ScAg2Al (P63/mmc) by r²SCAN => shear modulus 46.5 GPa, Young's modulus 121 GPa, Poisson ratio 0.30, density 6.43 g/cm³, hydrostatic bulk modulus 99.6 GPa, universal anisotropy index 0.16
CH5MnO4P (Pnma) by r²SCAN+rVV10 => energy above hull 40 meV/atom, cohesive energy 4.44 eV/atom, density 2.35 g/cm³
orthorhombic LaCrFe$_{11}$ (Imm2, #44) by r²SCAN => net moment 1.90 μB/atom
HfMn6Ga2Sn4 (P6/mmm) by r²SCAN => states at the Fermi level 0.49 per eV per atom
orthorhombic Ba$_2$TaOS$_3$ (Immm, #71) by r²SCAN => reflectance (450 nm) 24 %, reflectance (550 nm) 20 %, reflectance (633 nm) 15 %, reflectance (650 nm) 15 %
trigonal Cd$_5$TeS$_4$ (P3m1, #156) by r²SCAN + spin-orbit coupling => r2SCAN gap with the coupling 0.00 eV; vs measured: CdS0.8Te0.2 (alloy): optical gap = 2.0 eV (film, direct allowed transition, Tauc plot)
tetragonal Sn$_5$SbSe$_4$ (I4/m, #87) by r²SCAN+rVV10 => nearest neighbours (Sn–Se) 2.90 Å, nearest neighbours (Sn–Sb) 2.98 Å
monoclinic Tl$_4$GeSe$_4$ (C2/c, #15) by r²SCAN+rVV10 => mean electron mass 0.42 m_e
tetragonal SrMg$_4$In$_4$ (P4$_2$/nmc, #137) by r²SCAN => plasma frequency 3.43 eV, rms Fermi velocity 5.98 ×10⁵ m/s, resistivity times mean free path 26.6 ×10⁻¹⁶ Ω m², lowest plasma frequency 1.68 eV, highest plasma frequency 4.03 eV, resistivity times mean free path along best axis 19.8 ×10⁻¹⁶ Ω m²
VMnGa (P63/mmc) by r²SCAN => electrons per atom (filled shells, V 3d) 3.9, band centre from the Fermi level (filled shells, V 3d) -2.01 eV, electrons per atom (filled shells, Mn 3d) 5.6, band centre from the Fermi level (filled shells, Mn 3d) -3.20 eV, electrons per atom (filled shells, Ga 4s) 1.3, band centre from the Fermi level (filled shells, Ga 4s) -7.45 eV
tetragonal AgCl$_2$F$_2$ (P4/mbm, #127) by r²SCAN+rVV10 => energy above hull 78 meV/atom, cohesive energy 2.32 eV/atom, density 3.97 g/cm³
orthorhombic La$_6$Y$_5$Mg (Immm, #71) by r²SCAN => shear modulus 18.1 GPa, Young's modulus 45.4 GPa, Poisson ratio 0.26, density 5.14 g/cm³, hydrostatic bulk modulus 30.8 GPa, universal anisotropy index 3.3
orthorhombic PaSc$_2$Co$_2$ (Immm, #71) by r²SCAN => computed band gap with spin-orbit coupling 0.00 eV
orthorhombic Mg$_3$Mn$_4$O$_7$ (Immm, #71) by r²SCAN+U => energy above hull 27 meV/atom, density 4.66 g/cm³
BaAuI6 (P-1) by r²SCAN+rVV10 => states at Fermi level with spin-orbit coupling 0.15 per eV per atom
Bi2InS4 (Pbam) by r²SCAN => quadrupole coupling size (In) 26.5 MHz, highest NQR line (In) 4.42 MHz
triclinic C$_{12}$H$_{10}$CoN$_8$ (P$\bar{1}$, #2) by r²SCAN+rVV10 => energy above hull 303 meV/atom, cohesive energy 5.01 eV/atom, density 1.75 g/cm³
RaSrSi (Pnma) by r²SCAN => field gradient Vzz (Si) -0.22 ×10²¹ V/m², field gradient's asymmetry (Si) 0.83
ZnInSnSe4 (Imma) by r²SCAN+rVV10 => band centre from the Fermi level (filled shells, Sn 5s) -6.78 eV, electrons per atom (filled shells, Sn 5p) 1.9, electrons per atom (filled shells, Se 4p) 4.7, band centre from the Fermi level (filled shells, Se 4p) -3.50 eV
Cs2GaF5 (P4/mmm) by r²SCAN shifted to the HSE06 gap => onset of direct absorption at 1 per μm 8.07 eV, computed onset above band gap 0.38 eV, onset of direct absorption at 10 per μm 9.46 eV, direct absorption at 589 nm 0.00 per μm, efficiency of an ideal solar cell 0.5 μm thick by direct absorption 0.0 %
hexagonal LaCo$_3$Zn$_2$ (P6/mmm, #191) by r²SCAN => nearest neighbours (Co–Zn) 2.54 Å, nearest neighbours (La–Zn) 2.96 Å
MgZr3N (C2/m) by r²SCAN => colour CIELAB (L*) 78, colour CIELAB (a*) 0.00, colour CIELAB (b*) 2, colour CIELAB (C*) 2
monoclinic Ag$_2$Cu$_3$F$_8$ (C2/m, #12) by r²SCAN => shear modulus 7.7 GPa, Young's modulus 21.8 GPa, Poisson ratio 0.41, density 5.21 g/cm³, hydrostatic bulk modulus 30.6 GPa, universal anisotropy index 12
Ca2SnBiN (P4/mmm) by r²SCAN => electrons per atom (filled shells, Bi 6p) 4.2, band centre from the Fermi level (filled shells, Bi 6p) -2.61 eV, electrons per atom (filled shells, N 2p) 4.5, band centre from the Fermi level (filled shells, N 2p) -2.97 eV